Calculated properties

1L-PtSe$_{2}$ on polar 1L-CuBiP$_{2}$S$_{6}$, PtSe$_{2}$(√3×√3)/polar layer(1×1), interlayer twist 30°, polar layer strained to commensurability, its Cu-free face at the interface, its dipole away from the interface by optB86b-vdW (remark: not checked against measurements) → E$_{VBM}$(PtSe$_{2}$) − E$_{vac}$(below the polar layer) -5.491 eV, ΔE$_{C}$ (PtSe$_{2}$ − polar layer) 0.022 eV, vacuum-aligned CBM of PtSe$_{2}$ (vacuum reference below the polar layer) -4.203 eV